DFT results

formula; symmetry; method; DOS within ~0.4 eV of EF [states/eV per atom]
Hf2AlGe2; C2/m; SOGGA; 0.383